| Crystal | Case | Theory | Remark | E_m (10 Å, from lowest-energy site) [eV] |
|---|---|---|---|---|
| Ga_i in a-SiBCN:H (8% H) | charge state +1, averaged over cells | r²SCAN+rVV10 on r²SCAN geometries | not checked against measurements; the glass is a bond-switching model; the guest binds to a flaw of the glass in some cells | 1.83 |
| an extra Ni atom in phosphosilicate glass with one P to eight Si | charge +1, mean over cells | HSE06 on r²SCAN geometries | not checked against measurements; the glass is a bond-switching model | 1.13 |
| Zn_i in a-SiBCN:H (8% H) | charge state 0, averaged over cells | r²SCAN+rVV10 on r²SCAN geometries | not checked against measurements; the glass is a bond-switching model; the guest binds to a flaw of the glass in some cells | 3.27 |
| interstitial In in a-SiCN:H with 21 at.% H | charge state +1, averaged over cells | PBEsol on r²SCAN geometries | not checked against measurements; the glass is a bond-switching model; the guest binds to a flaw of the glass in some cells; the glass settles at the lowest site, which raises the barrier; a lower path may be missing | 2.82 |
| interstitial Fe in a-SiCN:H with 39 at.% H | charge state 0, averaged over cells | r²SCAN+rVV10 on r²SCAN geometries | not checked against measurements; the glass is a bond-switching model; charge or spin leaves the guest in some cells; an electronic state is unsure | 2.45 |
| interstitial Ir in amorphous GeS2 | charge state +1, averaged over cells | HSE06 on r²SCAN geometries | not checked against measurements; a learned potential made the glass; the guest binds to a flaw of the glass in some cells; a lower path may be missing | 3.09 |
| an extra Rh atom in amorphous CaMgSi2O6 | charge 0, mean over cells | r²SCAN+rVV10 on r²SCAN geometries | not checked against measurements; a learned potential made the glass; a lower path may be missing | 1.96 |
| an extra Bi atom in hydrogenated amorphous silicon nitride (SiN:H) with 20% H | charge 0, mean over cells | DD-PBE0 on r²SCAN geometries | not checked against measurements; the glass is a bond-switching model; a lower path may be missing; charge or spin leaves the guest in some cells; an electronic state is unsure | 4.30 |
| interstitial silver impurity in amorphous hydrogenated silicon-rich nitride (SiN:H, 13% H) | charge state 0, averaged over cells | PBEsol on r²SCAN geometries | not checked against measurements; the glass is a bond-switching model; the guest binds to a flaw of the glass in some cells; a lower path may be missing | 1.34 |